With r²SCAN+rVV10, we obtain for Na₂BaNb₄O₈ (space group P6₃/mmc, #194) a formation enthalpy of -2.6 eV/atom.
With r2SCAN, we obtain for Ba5Pd6 (space group Cmmm) a formation enthalpy of -0.6 eV/atom.
With r²SCAN+rVV10, we obtain for PoTe (space group P2, #3) a formation enthalpy of 0.0 eV/atom.
With r2SCAN, we obtain for Y2MnO5 (space group C2/m) a formation enthalpy of -3.2 eV/atom.
Calculations on Ca₆Pd₃RhO₁₂ (space group P-1, #2) with r2SCAN yield a formation enthalpy of -2.1 eV/atom.
With r2SCAN, we obtain for Ca₉Sn₃N₂ (space group P-3m1, #164) a formation enthalpy of -0.9 eV/atom.
With r²SCAN+rVV10, we obtain for Zn₂(BF₄)As (space group C2, #5) a formation enthalpy of -2.1 eV/atom.
With r²SCAN+U, we obtain for LaLuTi₂O₇ (space group P2₁, #4) a formation enthalpy of -3.6 eV/atom.
Calculations on magnesium tungstate (space group P-1, #2) with r²SCAN+U yield a formation enthalpy of -2.6 eV/atom. In experiments on MgWO4 (P2/c), the formation enthalpy is -345.2 kcal/mol (298 K).
Calculations on Cs₂PbGe (space group Ibca, #73) with r2SCAN yield a formation enthalpy of -0.3 eV/atom.
Calculations on Sc₇O₆N (space group R-3, #148) with r2SCAN yield a formation enthalpy of -3.0 eV/atom.
With HSE06, we obtain for Cu₄Ti₁₁S₂₄ (space group P-1, #2) (spin-restricted) a formation enthalpy of -1.3 eV/atom.
Calculations on LaTiN₂ (space group P4/nmm, #129) with r2SCAN yield a formation enthalpy of -1.7 eV/atom.
Calculations on TaNb₂TeIBr₃Cl₃ (space group Cm, #8) with r²SCAN+rVV10 yield a formation enthalpy of -1.2 eV/atom.
Calculations on PbCoGeO4 (space group P63) with r²SCAN+U yield a formation enthalpy of -1.6 eV/atom.
Calculations on Ga₂PSe (space group P6₃mc, #186) with r²SCAN+rVV10 yield a formation enthalpy of -0.6 eV/atom.
With r²SCAN+U, we obtain for Cr4Ti5SiO18 (space group P-1) a formation enthalpy of -2.9 eV/atom.
Calculations on LiZnTiWO₆ (space group R3, #146) with r²SCAN+rVV10 yield a formation enthalpy of -2.5 eV/atom.
With HSE06, we obtain for MgZn₂N₂ (space group C2/m, #12) a formation enthalpy of -0.2 eV/atom.
With r2SCAN, we obtain for MnAg₂ (space group P4/nmm, #129) a formation enthalpy of 0.0 eV/atom.
With r2SCAN, we obtain for Ca2Ru2O7 (space group Ima2) a formation enthalpy of -2.0 eV/atom.
Calculations on Li₂SrGeTe₄ (space group I-42m, #121) with HSE06+D3 yield a formation enthalpy of -1.0 eV/atom.
With r2SCAN, we obtain for Li₂AgTaTe₄ (space group P2/m, #10) a formation enthalpy of -0.5 eV/atom.
Calculations on MgPtH (space group P4/mmm) with r2SCAN yield a formation enthalpy of -0.6 eV/atom.
Calculations on NdHf₃S₆ (space group C2/m, #12) with r²SCAN+rVV10 yield a formation enthalpy of -1.9 eV/atom.
With r2SCAN, we obtain for Cu₂HgGeTeS₃ (space group Cm, #8) a formation enthalpy of -0.3 eV/atom.
Calculations on ordered In₀.₇₅Ga₀.₂₅P (space group I-42m, #121) with HSE06 yield a formation enthalpy of -0.4 eV/atom.
Calculations on Ti₄N₃ (space group P2/c, #13) with r2SCAN yield a formation enthalpy of -1.8 eV/atom.
With r2SCAN, we obtain for Rh₃SbS₆ (space group R3, #146) a formation enthalpy of -0.4 eV/atom.
With PBEsol, we obtain for Ti₂RuRh (space group Fm-3m, #225) a formation enthalpy of -0.7 eV/atom.
Calculations on rock salt lead sulfide with r²SCAN+rVV10 yield a formation enthalpy of -0.7 eV/atom. When PbS (Fm-3m) is measured, the formation enthalpy is -100.4 kJ/mol (298 K).
With r²SCAN+U, we obtain for potassium cuprate(III) (space group Cmcm, #63) a formation enthalpy of -1.1 eV/atom.